Simulation summary

With r2SCAN, we obtain for CrCoGe (P63/mmc) a maximum local moment m_max of 2.91 Bohr magnetons, a magnetization of 0.00 T, a magnitude of the spin polarization at the Fermi level of 0.00 % and a ferromagnetic stabilization energy relative to the lowest competing magnetic order of -146 meV per magnetic atom.

With r2SCAN, we obtain for CsFeSiO4 (Pna21) a maximum local moment m_max of 3.70 Bohr magnetons, a magnetization of 0.00 T and a ferromagnetic stabilization energy relative to the lowest competing magnetic order of -21 meV per magnetic atom.

Calculations on USr₂NaF₈ (I4/mmm) with r2SCAN+U (remark: the magnetic order is undecided) yield a maximum local moment m_max of 2.57 Bohr magnetons, a magnetization of 0.19 T and a ferromagnetic stabilization energy relative to the lowest competing magnetic order of 0.0 meV per magnetic atom.

Calculations on InPu (P4/mmm) with r2SCAN yield a maximum local moment m_max of 5.40 Bohr magnetons, a magnetization of 0.00 T, a magnitude of the spin polarization at the Fermi level of 0.00 % and a ferromagnetic stabilization energy relative to the lowest competing magnetic order of -28 meV per magnetic atom.